First-principles data

## Al(dmap)(CH3)2 adsorbed on Al-terminated θ-CuAl2(001) precovered with 3.3 dmap per nm², 1.83 nm² cell, dmap: 1-dimethylamino-2-propoxide
rev-vdW-DF2 results
maximum Al-C bond length within the adsorbate: 1.98 Å
d_max(C-C) within the adsorbate: 1.55 Å
internal Al-O bond length of the adsorbate: 1.77 Å
internal C-O bond length of the adsorbate: 1.41 Å
internal Al-N bond length of the adsorbate: 2.08 Å
maximum C-N bond length within the adsorbate: 1.50 Å